niobium(IV) selenide (NbSe$_2$) [P6$_3$/mmc], hafnium substitutional on niobium (site 1 of 2), substituted fraction x = 1/12
functional: r²SCAN+D3(BJ)
unit cell dimension a: 3.491 angstrom
c-axis lattice parameter: 24.92 angstrom
average distance from the dopant site to its 6 nearest neighbors: 2.624 angstrom
atomic volume change ΔΩ/Ω$_0$: 1.043 %

Y$_2$Mo$_2$Ge$_2$C(100) [C2/m], film thickness 4.6 Å
functional: HSE06
calculated energy gap: 0.00 eV

Fr8HfZrTe8 [No. 38]
functional: PBEsol
calculated energy gap: 2.10 eV

LaCuIn2, (001) film, about 11 Å thick (on the ordered crystal's own axes), with Ga for the outermost In
functional: v2-sregTM
work function: 3.96 eV

Fe$_5$Ga(100) [C2/m], film thickness 6.9 Å
functional: HSE06
remark: doubtful: it includes the strain energy of another functional's geometry
surface energy: 2.09 J m-2

TlSe-type KInS$_2$
functional: MGGAC
m$_h$* (harmonic average over directions): 1.081 m₀

TaNb$_2$Ru$_5$ [Pbam], zirconium substitutional on tantalum, substituted fraction x = 1/4
functional: r²SCAN+SOC
remark: doubtful: it includes the strain energy of another functional's geometry
substitutional energy: 0.27 eV

Sr5Sn3 [Fmmm], Si substituting for Sn (8-fold site), 1 in 12
functional: PET-OMat-S+D3(BJ) (machine-learned potential)
substitutional energy: 1.21 eV

zinc-blende SnGe
functional: LAK
calculated energy gap: 0.00 eV

La$_2$Pt$_5$Zn$_5$ [Pmmm]
functional: r2SCAN
unit cell dimension a: 4.269 angstrom
b: 5.362 angstrom
c-axis lattice parameter: 9.526 angstrom

Li$_3$Ba$_2$NbN$_4$(001) [C2/c], film thickness 14.3 Å
functional: r²SCAN+SOC
VBM depth below vacuum: 3.08 eV

La$_3$Pt$_3$Ni(100) [Imm2], film thickness 6.0 Å
functional: HSE06
work function: 3.47 eV

Sc4Te4Se [C2/m], Br substituting for Te (5-fold site), 1 in 12
functional: HSE06
substitutional energy: 0.28 eV

MgCd$_3$Hg$_4$Te$_8$ [Pm], neutral tellurium monovacancy (site 6 of 8), 32-atom supercell, referenced to the pure elements
functional: r²SCAN+rVV10
formation energy E$_f$: 2.20 eV

Ti$_3$Ir$_2$Zn$_3$(10$\bar{1}$0) [P$\bar{6}$2m], film thickness 6.0 Å
functional: rev-vdW-DF2
mean density of states in a window of roughly ±0.2 eV centred on E$_F$: 0.818 states/eV per atom

MgAl2O4 [Cmcm], P substituting for Mg, 25% P
functional: PBEsol
remark: doubtful
calculated widest gap in the density of states around E$_F$: 2.304 eV